Within LAK on r2SCAN geometries, an O atom (bonded to 1 In and 2 Ga; 3.43 Å from the defect) at an O vacancy holding one H (charge +1; as H on metal; the missing O was bonded to 1 In and 2 Ga; nearest metals Ga at 1.9 Å, Ga at 2.1 Å, In at 2.3 Å, Zn at 2.8 Å and Zn at 3.1 Å) in amorphous InGaZnO4 (remark: such values missed their lab check; a learned potential made the glass; includes a lasting rearrangement of the glass) is found to have a ¹⁷O quadrupole coupling constant (C_Q) of 5.14 MHz.
The etch step (*O)2SiF2 + H2O(g) → (*O)SiF2(OH) + *OH (H2O breaking the Si-O back bond) on a-SiO2 surface at a coverage of 4.1 F nm⁻² (at the Si that starts bonded to F at 1.56, F at 1.58, O at 1.60 and O at 1.61 Å, whose 1.61 Å bond breaks, 1.45 nm² cell) was studied in HSE06-D3(BJ)//r2SCAN+rVV10 with a CCSD(T) cluster correction (remark: not checked against measurements; one patch of a glass that a learned potential made; one site of one small amorphous model; the surface is metastable, as it has a lower form), where its reactant adsorption energy (negative if bound) equals -0.28 eV and its ΔE (separated reactants → product) equals -0.01 eV.